DFT results

Ca₃Pd₂Sn₃ (0 1 0) (No. 12), 4.6 Å film
functional: PBEsol
mean NN distance: 2.799 Å
slab thickness between the outermost nuclei: 2.601 Å
minimum interatomic distance: 2.648 Å

Cu₂ICl (No. 115)
functional: SevenNet-0 (machine-learned potential)
remark: doubtful: the cell and its end members may not have kept one structure
excess enthalpy over a mechanical mixture of F-43m CuI and F-43m CuCl: 15.57 meV atom⁻¹

Mg₃VO₄ (No. 13), neutral oxygen monovacancy (next to 4 Mg and 2 V), 32-atom cell
functional: r2SCAN
average nearest-neighbor outward relaxation at the defect site: -0.021 Å
maximum host-atom displacement: 0.108 Å

Ga₉Al₆P₃As₁₀Te₂ (No. 1), close pair
functional: BEEF-vdW
remark: doubtful: it includes the strain energy of another functional's geometry
pair interaction energy (negative = attractive): 0.232 eV

In₅AlAs₃Sb₃ (No. 38), neutral indium monovacancy (5-fold site), 24-atom cell
functional: LDA
density of states N(E) averaged over approximately EF ± 0.4 eV: 0.377 states/eV per atom

Ir₃Si₂ (No. 164)
functional: r2SCAN+SOC
V/N: 14 Å^3/atom

Ag2ZnSiS4 (Pmn21), (110) surface, 10.0 Å film
functional: HSE06
mean NN distance: 2.244 Å
slab thickness between the outermost nuclei: 9.059 Å
minimum interatomic distance: 2.081 Å

Ti7Nb3Ga3Sb3 (P-62m)
functional: HSE06
remark: doubtful: the average over energy may be far from the value at the Fermi level itself, and can even change the other way
density of states N(E) averaged over approximately EF ± 0.4 eV: 0.586 states/eV per atom